{"compound": "B2NP", "space_group": "P-4m2, no. 115", "system": "+1% biaxial strain parallel to (001)", "method": "GGA-PBEsol", "strain-induced change in total energy [meV/atom]": 2.518, "⟨σ_∥⟩ (tension positive) [GPa]": 4.823}
{"compound": "ScCuOS", "space_group": "R-3m", "method": "GGA-PBEsol", "elastic Debye temperature θ_D [K]": 485.2}
{"compound": "CaAlLaGa", "space_group": "F-43m", "method": "GGA-PBEsol", "E_form [eV atom⁻¹]": -0.39}
{"compound": "PtRuSc2", "space_group": "P4/mmm, no. 123", "system": "+3% biaxial strain in (100), no Poisson relaxation", "method": "HSE", "calculated band gap E_g [eV]": 0.00}
{"compound": "Hf4S6Se4Ti", "space_group": "P3m1, no. 156", "system": "under uniaxial strain of -1% in the [1-100] direction", "method": "r2SCAN+D3(BJ)", "calculated band gap E_g [eV]": 0.42}
{"compound": "AgBaBiSr", "space_group": "F-43m, no. 216", "system": "under 2 GPa", "method": "BLYP", "calculated minimum vertical band gap [eV]": 0.647}
{"compound": "Cs2F4Nb", "space_group": "I4/mmm, no. 139", "method": "r2SCAN-L", "E_form [eV atom⁻¹]": -2.42}
{"compound": "Cs2Rb2OAt2", "space_group": "I4/mmm", "method": "SG4", "cell volume per atom [Å3/atom]": 44.8}
{"compound": "Bi4GeSnZn2", "space_group": "I-4, no. 82", "method": "SevenNet-l3i5 (machine-learned potential)", "remark": "without LO-TO splitting", "top zone-centre optical mode [cm^-1]": 151}
{"compound": "ScAl3N4", "space_group": "P3m1", "system": "-1% biaxial strain in the (0001) plane", "method": "HSE", "calculated minimum vertical band gap [eV]": 4.182}
{"compound": "BaAg3Si", "space_group": "I4mm", "method": "r²SCAN", "E_form [eV atom⁻¹]": -0.22}
{"compound": "AlTe", "space_group": "R3m, no. 160", "system": "under 4 GPa", "method": "r2SCAN+D3(BJ)", "unit cell dimension a [angstrom]": 3.975, "cell length c [angstrom]": 24.48, "mass density [g/cc]": 4.599, "mean nearest-neighbor separation [angstrom]": 2.566, "distance from aluminum to the closest atom in its first coordination shell [angstrom]": 2.507, "longest Al–neighbour distance in the first coordination sphere [angstrom]": 2.627}